Calculated properties

[hybrid DFT (HSE06)] tetragonal SnGeO4 (space group #113): calculated direct band gap = 2.842 eV
[DFT (PBEsol)] B2 NiMn, (110) face, 12.2 Å thick: γ_surf = 2.00 J/m²
[PBE+D3] monoclinic GaAlSb2 (space group #8) (remark: doubtful: it includes the strain energy of another functional's geometry): E_form = -0.17 eV per atom
[HSE06@PBE] tetragonal SnGeO2 (space group #129): calculated max. energy gap near EF = 1.540 eV, calculated energy gap between occupied and unoccupied states = 1.540 eV
[DFT (PBEsol)] trigonal Al2AsSb (space group #156): lattice parameter a = 4.176 Å, cell parameter along the c axis = 6.889 Å, ρ_calc = 4.000 g/cm³, mean NN distance = 2.520 Å, mean As–neighbor distance (4 nearest neighbors) = 2.510 Å
[DFT (LDA)] orthorhombic WMoTe4 (space group #31), sheet, 2 monolayers (remark: doubtful: the result may have an error that comes from the set-up or the analysis): electron work function = 4.68 eV
[BLYP] wurtzite CdS (space group #186), Au replacing Cd, 1/18 substitution (remark: doubtful: it includes the strain energy of another functional's geometry): substitution energy = 2.71 eV
[DFT (PBE)] trigonal TaMoN2 (space group #164), (10-10) face, 10.0 Å thick: mean NN distance = 2.146 Å, vertical distance between the film's topmost and bottommost nuclei = 8.797 Å, shortest interatomic contact = 2.092 Å
[PBE+D3] trigonal InGa3Se4 (space group #156), neutral missing In atom, 32-atom host supercell, chemical potentials taken from the elemental phases (remark: doubtful: it includes the strain energy of another functional's geometry): ΔEf = 2.91 eV
[DFT (LDA)] In4TeSe2S (space group P3m1), P substituting for S, 1 in 4 (remark: doubtful): net spin magnetic moment per cell = 0.012 μ_B, maximum spin magnetic moment on a single atom = 0.001 μ_B
[DFT (PBEsol)] PbCdSeTe (space group R3m), As substituting for Te, under +3% of biaxial strain in the (0001) plane (on the ordered crystal's own axes), 1 in 7: substitution energy = 1.12 eV
[DFT (PBEsol)] chalcopyrite CuGaSe2 (space group I-42d), (110) surface, 4.0 Å film: γ_surf = 0.37 J/m²
[DFT (PBEsol)] W3TaMo2B2P2 (space group Pm): mean Mo–neighbor distance (4 nearest neighbors) = 2.345 Å, mean Ta–neighbor distance (4 nearest neighbors) = 2.343 Å
[SevenNet-0 (machine-learned potential)] tetragonal HfZrO4 (space group #115), Ti replacing Zr, 1/4 substitution: substitution energy = 0.99 eV
[DFT (r2SCAN)] rhombohedral CdSiCTe (space group #160): calculated E_gap = 0.00 eV
[DFT (PBEsol)] tetragonal MgHgS2 (space group #115), Au replacing Hg, 1/8 substitution (remark: doubtful: it includes the strain energy of another functional's geometry): substitution energy = 1.50 eV